amorphous InGaZnO₄ (a-InGaZnO₄), O atom (bonded to 1 In and 2 Zn; 1.62 Å from the defect) at an O vacancy holding two H (charge +2; as one H on metal and a hydroxyl; the missing O was bonded to 1 In, 1 Ga and 1 Zn; nearest metals Ga at 1.8 Å, In at 2.4 Å, Zn at 2.5 Å, Zn at 3.0 Å and Ga at 3.6 Å)
functional: HSE06 on r2SCAN geometries
remark: such values missed their lab check; a learned potential made the glass; the sign means little, as η is near 1
¹⁷O quadrupole coupling constant (C_Q): 4.42 MHz